DFT results

Q: What does DFT (r2SCAN) give for the Nb2Hf2CN2 (1 0 0) surface (space group Imm2, no. 44) (11.0 Å thick film)?
A: The ⟨dNN⟩ is 2.152 Å, the z_max − z_min of the slab's atomic positions is 9.239 Å and the minimum distance between any two atoms is 2.066 Å.

Q: What does hybrid DFT (HSE06) give for the ordered Mg0.2Cd0.8Se0.4Te0.6 (0 1 0) surface (space group Cm, no. 8) (4.5 Å thick film)?
A: The ⟨dNN⟩ is 2.623 Å, the z_max − z_min of the slab's atomic positions is 3.025 Å and the minimum distance between any two atoms is 2.518 Å.

Q: What does DFT (r2SCAN) give for the (010) surface of Hg2Zn3S2Te3 (space group Imm2) (8.5 Å film)?
A: The ⟨dNN⟩ is 2.490 Å, the z_max − z_min of the slab's atomic positions is 7.442 Å and the minimum distance between any two atoms is 2.290 Å.

Q: What does DFT (PBEsol) give for the AlMn (1 0 0) surface (space group Pmma, no. 51) (8.5 Å thick film)?
A: The ⟨dNN⟩ is 2.563 Å, the z_max − z_min of the slab's atomic positions is 6.668 Å and the minimum distance between any two atoms is 2.551 Å.

Q: What does DFT (r2SCAN) give for the Al2AgAu2Ca (11-20) surface (space group P-3m1, no. 164) (11.1 Å thick film)?
A: The ⟨dNN⟩ is 2.688 Å, the z_max − z_min of the slab's atomic positions is 8.916 Å and the minimum distance between any two atoms is 2.535 Å.

Q: What does DFT (r2SCAN) give for the Mo3V2Ta3 (0 1 0) surface (space group Immm, no. 71) (11.2 Å thick film)?
A: The ⟨dNN⟩ is 2.644 Å, the z_max − z_min of the slab's atomic positions is 9.004 Å and the minimum distance between any two atoms is 2.529 Å.

Q: What does DFT (r2SCAN) give for the RuHfSi (0 1 0) surface (space group Pnma, no. 62) (4.0 Å thick film)?
A: The ⟨dNN⟩ is 2.477 Å, the z_max − z_min of the slab's atomic positions is 2.633 Å and the minimum distance between any two atoms is 2.428 Å.

Task: estimate the DFT (PBEsol) result for the CoRhMnTi (1 1 0) surface (space group F-43m, no. 216) (8.4 Å thick film).
Answer: ⟨dNN⟩ 2.488 Å, z_max − z_min of the slab's atomic positions 6.543 Å and minimum distance between any two atoms 2.389 Å

Task: estimate the DFT (r2SCAN) result for the (10-10) surface of Zr2RuGa3 (space group P63/mmc) (9.0 Å film).
Answer: ⟨dNN⟩ 2.710 Å, z_max − z_min of the slab's atomic positions 7.862 Å and minimum distance between any two atoms 2.529 Å

Task: estimate the DFT (r2SCAN) result for the Ag8Y (1 0 1) surface (space group I4/mmm, no. 139) (7.6 Å thick film).
Answer: ⟨dNN⟩ 2.808 Å, z_max − z_min of the slab's atomic positions 6.210 Å and minimum distance between any two atoms 2.769 Å

Q: What does DFT (r2SCAN) give for the (010) surface of Mo6Ag (space group Fmmm) (4.4 Å film)?
A: The ⟨dNN⟩ is 2.550 Å, the z_max − z_min of the slab's atomic positions is 2.504 Å and the minimum distance between any two atoms is 2.376 Å.

Task: estimate the DFT (PBEsol) result for a (010)-oriented slab of Sn2RuLa5 (approximately 12 Å thick, indexed in the ordered unit cell, with Lu on the outermost La sites).
Answer: ⟨dNN⟩ 2.923 Å, vertical height h between the lowest and highest atoms 10.46 Å and nearest-neighbour distance from a substitution site to the rest of the slab 2.620 Å

Q: What does DFT (PBEsol) give for a (001)-oriented slab of TiSe2 (thickness ~8 Å, Te replacing the outermost Se atoms)?
A: The ⟨dNN⟩ is 2.545 Å, the vertical height h between the lowest and highest atoms is 6.835 Å and the nearest-neighbour distance from a substitution site to the rest of the slab is 2.669 Å.

Q: What does hybrid DFT (HSE06) give for the InFrO2 (1 1 0) surface (space group I-42d, no. 122) (20.2 Å thick film)?
A: The ⟨dNN⟩ is 2.278 Å, the z_max − z_min of the slab's atomic positions is 18.99 Å and the minimum distance between any two atoms is 1.930 Å.

Task: estimate the hybrid DFT (HSE06) result for the (11-20) surface of InGa2AlO6 (space group R-3) (10.3 Å film).
Answer: ⟨dNN⟩ 1.883 Å, z_max − z_min of the slab's atomic positions 9.905 Å and minimum distance between any two atoms 1.766 Å

Q: What does DFT (PBEsol) give for the Co2Cu2In3Sb3 (11-20) surface (space group P3m1, no. 156) (6.2 Å thick film)?
A: The ⟨dNN⟩ is 2.518 Å, the z_max − z_min of the slab's atomic positions is 5.696 Å and the minimum distance between any two atoms is 2.415 Å.